First-principles data

formation of the Cl⁺ fragment ion from gaseous Se(SiH3)Cl⁺ by neutral loss of Se(SiH3)
functional: ωB97M-V//ωB97X-D3(BJ)
remark: not checked against measurements
ΔE of dissociation at 0 K: 6.59 eV

clean Si(001)-(2×1) with a top layer of Ge, reaction SiH3CH3(g) → SiH2CH3* + H* (dissociative adsorption) at the two atoms of one dimer (bare Ge and bare Ge), 2.36 nm² slab cell
functional: r2SCAN+rVV10
remark: this method missed its lab check on barriers
ΔE‡ (from the adsorbed state): 0.61 eV
ΔETS with reactants at infinite separation as reference: 0.09 eV
ΔE‡_rev: 1.76 eV
overall kinetic barrier (largest cumulative energy climb between any state and a later one): 0.61 eV

non-crystalline Si3N4 with 4.3 surface NH2 and 4.3 surface NH per square nanometer, reaction N-H* + HfCp2Me2 → N-Hf(C5H5)2Me* + CH4 (HfCp2Me2 = bis(cyclopentadienyl)dimethylhafnium), lateral cell area: 1.16 nm²
functional: r2SCAN+rVV10
remark: one patch of a glass that a learned potential made; the slab has a lower form
Bader charge of the reacting N atom at the transition state: -1.73 e
Bader charge of the reacting H atom at the transition state: 0.36 e
Bader charge of the reacting Hf atom at the transition state: 2.21 e
Bader charge of the reacting C atom at the transition state: -0.40 e

gaseous SiBr3I, name: tribromoiodosilane
functional: ωB97X-D3(BJ)
net Hirshfeld charge on the Si atom: 0.23 e
Hirshfeld charge q(Br) per atom: -0.07 e
net Hirshfeld charge on the I atom: -0.03 e

free-standing (100) slab of monoclinic (P21/c) Hf0.5Zr0.5O2 with 12 cation layers, alternating Hf/Zr atomic layers, clean surfaces
functional: r2SCAN+rVV10
remark: the same calculation in HSE06 missed its lab check; the k-mesh can miss a band edge
mean bulk-based ionization potential (IP) of the top and bottom surfaces: 7.81 eV

monoclinic HfO2, P substituting for Hf, q = 0, S = 1/2, approximately C1 symmetry
functional: DD-PBE0 on HSE06 geometries
remark: this charge is never the stable one
sum of Hf atomic spin populations: 0.02 electrons
sum of O atomic spin populations: 0.42 electrons
sum of P atomic spin populations: 0.56 electrons

gas-phase abstraction Ir(MeCp)(cod) + H → Ir(cyclo[C(CH2)CHCHCHCH])(cod) + H2, cod: 1,5-cyclooctadiene
functional: PBE0-D3(BJ)//ωB97X-D3(BJ)
remark: the same calculation in ωB97M-V missed its lab check on transition metals' reaction enthalpies
ΔH_rxn at 298 K: -46.5 kJ/mol

electron-impact fragmentation of CH3 gas into the cation CH2⁺ and the atomic anion H⁻
functional: PBE0-D3(BJ)//ωB97X-D3(BJ)
remark: not checked against measurements
reaction threshold energy from thermochemistry at 0 K: 14.52 eV

amorphous Ga-Zn oxide (Ga:Zn = 5:1), metal atom (of those within 4 Å) whose 1s level changes most at interstitial H (charge +1)
functional: r²SCAN
remark: such values missed their lab check; a learned potential made the glass; some sites include a lasting rearrangement of the glass
upper end of the range of unsigned ⁷¹Ga quadrupole couplings C_Q at 4 such gallium sites: 20.5 MHz
SD (1σ) of absolute ⁷¹Ga C_Q values (4 Ga sites): 4.4 MHz

Te-doped m-ZrO2 (P21/c), 12.5 cat% Te, unstressed, disorder represented by a single Zr28Te4O64 quasirandom cell
functional: LDA
remark: not checked against measurements
shortest lattice parameter of the pseudocubic cell: 5.131 Å
length of the middle pseudocubic axis: 5.176 Å
long-axis lattice parameter of the pseudocubic cell: 5.318 Å

amorphous Al2O3 (7.2 OH per nm²) with Mo(NtBu)2(NMe2)2 chemisorbed at a surface O-H site as O-Mo(NtBu)2(NMe2)* after loss of one dimethylamine molecule, reaction Mo(NtBu)2(NMe2)* + H2 → MoH(NtBu)(NHtBu)(NMe2)*, 2.22 nm² supercell, gas pressure 10 Pa
functional: transition-state theory on HSE06-D3(BJ)//r2SCAN+rVV10
remark: not checked against measurements; one patch of a glass that a learned potential made; the precursor's own reaction is doubtful; the slab has a lower form; with estimated vibrations
log10 k_fwd (k_fwd in s⁻¹, adsorbed reactant) at 250 °C: -6.1

electron-induced loss of a singly charged fluorine cation from gas-phase TiHF2 leaving neutral TiHF and 2 free electrons
functional: PBE0-D3(BJ)//ωB97X-D3(BJ)
remark: not checked against measurements
reaction threshold energy from thermochemistry at 0 K: 23.67 eV

low-density amorphous InGaZnO4 (5.53 g/cm³), In atom (bonded to 6 O; 3.68 Å from the defect) at an O vacancy holding two H (charge 0; as two H on metals; the missing O was bonded to 3 In and 1 Ga; nearest metals Ga at 1.9 Å, In at 2.3 Å, In at 2.4 Å, In at 2.8 Å and In at 3.6 Å)
functional: r²SCAN
remark: such values missed their lab check, which had only other elements; a learned potential made the glass; includes a lasting rearrangement of the glass
¹¹⁵In NQCC (C_Q): -202 MHz
EFG asymmetry parameter η: 0.54

Cu2O(100) surface bearing 5.6 bridging OH groups per nm², representing the native oxide of copper, reaction O-H* + Hf(NMe2)4 → O-Hf(NMe2)3* + HNMe2 (Hf(NMe2)4 = tetrakis(dimethylamido)hafnium) at a full inhibitor layer of bis(dimethylamino)dimethylsilane (bound by SiMe2(NMe2)2 + H* → SiC4H12N* + C2H7N; 1.4 per nm²), less one molecule per cell,, lateral cell area: 1.43 nm²
functional: HSE06-D3(BJ)//r2SCAN+rVV10
remark: not checked against measurements
ΔE_rxn (separated reactants → adsorbed products): -2.34 eV

reactant complex of the gas-phase ligand exchange Ir(MeCp)(chd) + AlCl3 → Ir(chd)Cl + Al(MeCp)Cl2, singlet; chd: 1,3-cyclohexadiene
functional: PW6B95-D3(BJ)//ωB97X-D3(BJ)
remark: not checked against measurements
relative enthalpy at 298 K (vs. separated reactants): -72.1 kJ/mol

gas-phase ion-pair formation e⁻ + InMe2(NSi2H6) → InMe2⁺ + NSi2H6⁻ + e⁻
functional: PBE0-D3(BJ)//ωB97X-D3(BJ)
remark: not checked against measurements
reaction threshold energy from thermochemistry at 0 K: 6.50 eV

Ni(CH2CHCH2)2(a) → Ni(CH2CHCH2)(CH2CHCH)(a) + H(a) on NiAl(110)-Al/Ni
functional: RPBE//rev-vdW-DF2
remark: the reactant is unbound in this method, so this means little
energy barrier for the surface reaction from the adsorbed initial state: 0.75 eV

CH2NH* → CH2N* + H* on the Si-terminated tetragonal MoSi2(112) surface
functional: rev-vdW-DF2
remark: this method missed its lab check
energy barrier for the surface reaction from the adsorbed initial state: 1.20 eV
apparent activation barrier, referenced to the gas-phase reactant: -0.56 eV

GaAs (No. 216), carbon on the gallium sublattice at the As-core 30° Shockley partial dislocation, Burgers vector 1/6⟨112⟩, line along ⟨110⟩, glide plane (111), core structure: glide set, with its core atoms paired along the line, one defect per 16.0 Å of line
functional: HSE06 on r2SCAN geometries
remark: the same calculation in r2SCAN missed its lab check in Si
dislocation binding energy for a Fermi level 0.12 eV above the valence band maximum, positive if attractive: 0.40 eV
dislocation binding energy for a Fermi level 0.93 eV above the valence band maximum, positive if attractive: 0.88 eV

4H-SiC, Nb substituting for C, off-center Nb_C at the k site of the 4H polytype, +2 charge state with 1 unpaired electron, without free-carrier scattering, isotropic average
functional: PBEsol (partly with r2SCAN force constants) + T-matrix and Boltzmann transport
remark: the same calculation in r2SCAN missed its lab check on dopants that give free carriers; the defect's scattering is probably a little low; leaves out scattering by the defect's spin or reorientation; from a small supercell, whose images affect the defect strongly
phononic thermal conductivity at 300 K with 1 × 10¹⁷ defects per cubic centimeter: 420 W/mK
lattice thermal conductivity κL (300 K, 1e18 defects/cm³): 385 W/mK
κ_lat(300 K) at a defect concentration of 1×10¹⁹ cm⁻³: 269 W/mK
300 K lattice thermal conductivity at a defect density of 1E20 cm-3: 124 W/mK

Al3Sc (Pm-3m), Ge on Sc's site at the superlattice intrinsic stacking fault on (111), with a shift of 1/3[-1-12]
functional: r²SCAN
germanium Bader net charge at the nearest site to the fault plane: -0.95 e
d_min(Ge–X) at the site nearest the fault plane, X = any neighboring atom: 2.763 Å
germanium Bader net charge away from the fault (bulk-like site): -0.93 e
distance between Ge and its closest neighboring atom, far from the fault: 2.711 Å
ΔV_rel at a site remote from the fault plane: 1.6 Å³

atomic N on the Si-terminated C54-TiSi2(111) surface, axes a < b < c, 1.5 N atoms/nm², most stable site
functional: rev-vdW-DF2
remark: the clean surface is partly reconstructed
lowest of the three N normal-mode frequencies in a rigid host: 318 cm⁻¹
N vib. freq. (fixed host, 2nd highest of 3 modes): 407 cm⁻¹
highest of the three N normal-mode frequencies in a rigid host: 767 cm⁻¹

ZnF2(110), reaction ZnCl2* → Zn vacancy + ZnCl2(g) at a top Zn atom (originally bonded to 5 F), lateral cell area of 1.65 nm²
functional: r2SCAN+rVV10
remark: not checked against measurements; a state may be metastable
desorption energy of the etching product: 3.27 eV

one Ca atom on free-standing monolayer h-BN with a divacancy
functional: RPBE on r2SCAN+rVV10 geometries
remark: not checked against measurements; leaving the opening costs more
penetration barrier through the sheet from the landing site: 2.30 eV

gaseous [ScH3]2
functional: PBE0-D3(BJ)
molecular dipole moment: 0.00 D
HOMO energy level: -7.28 eV
calculated energy difference between the LUMO and the HOMO: 5.11 eV
zero point energy: 99.1 kJ/mol
molar entropy under standard conditions of pressure, 298 K: 275 J/(mol K)
harmonic frequency of the mode with the highest IR intensity: 1525 cm⁻¹

InP (F-43m) with 6.25% of the P atoms replaced by Se (1.2×10²¹ cm⁻³), periodic impurity array (q = 0), undoped r2SCAN+rVV10 latt. params., w/o SOC
functional: HSE06 on r2SCAN geometries
remark: this method missed its lab check; the sampled k-points may miss some valleys
Fermi energy measured from the top of the valence band: 2.428 eV
upward shift of the absorption onset energy: 1.171 eV
m*e,opt: 0.291 m0
plasma energy Ep without background dielectric screening: 2.41 eV

the gas-phase reaction ZrPh(OMe)3 → Zr(OMe)3 + Ph
functional: r2SCAN-D4//PBE0-D3(BJ)
remark: not checked against measurements
DH_298 (bond dissociation enthalpy): 312.8 kJ/mol

amorphous In-Ga-Zn oxide (In:Ga:Zn = 1:1:2), O atom (neighbours Zn at 1.96 Å (which has 4 O), Zn at 1.97 Å (4 O), Zn at 2.00 Å (5 O), Zn at 2.03 Å (5 O); 2.54 Å from the defect) at interstitial H (charge 0; as H on metal; nearest metals Zn at 1.8 Å, Zn at 2.4 Å, Zn at 2.4 Å, Zn at 2.7 Å and Zn at 3.1 Å)
functional: HSE06 on r2SCAN geometries
remark: a learned potential made the glass; this form is never the stable one in HSE06
contact hyperfine parameter for O-17: -30.2 MHz
¹⁷O hyperfine coupling Axx (smallest-magnitude principal value): -16.7 MHz
¹⁷O HFC tensor principal value of intermediate magnitude: -16.9 MHz
oxygen-17 principal hyperfine parameter A of largest magnitude: -56.9 MHz

free-standing (111) slab of polar orthorhombic (Pca21) ZrO2 with 5 cation layers, polarization along c, 1 F⁻ adsorbed on the positive surface and 1 H⁺ on the negative surface per 46 Å² cell
functional: one-shot HSE06 on r2SCAN+rVV10 orbitals and geometries
remark: not checked against measurements; sensitive to the arrangement of H; the k-mesh can miss a band edge
bulk-referenced electron affinity (positive polarization face): 2.73 eV
E_vac − E_CBM(bulk) at the negative polar face: 1.60 eV

freestanding (110)-oriented film of SnO2 in the α-PbO2 structure (Pbcn, 5 cation layers thick), 4.7 x 5.7 x 5.2 Å reference cell for hkl, uncovered surfaces
functional: one-shot HSE06 on r2SCAN+rVV10 orbitals and geometries
remark: not checked against measurements; a one-shot gap may be too wide; the k-mesh can miss a band edge
electron affinity averaged over both surfaces: 5.54 eV
calculated energy gap (counting any surface states): 2.8 eV

W(OH) adsorbed on Si-terminated t-WSi2(112)
functional: optB88-vdW//rev-vdW-DF2
remark: the same calculation in rev-vdW-DF2 missed its lab check
formation energy with W(s), H2O(g) and H2(g) as reference states: -0.59 eV

Si-O bond cleavage in Si(OH)2F-OH by H3PO4 in aqueous solution, 3 added explicit waters, c(etchant) = 1 mol/L, along the associative path
functional: ωB97M-V/C-PCM//B3LYP-D4
remark: this method missed its lab check; the change with temperature is unreliable
lg(k/s⁻¹) per bond from Eyring theory at 80 °C and c(etchant) = 1 mol/L: 5.4
lg(k/s⁻¹) per bond from Eyring theory at 160 °C and c(etchant) = 1 mol/L: 4.9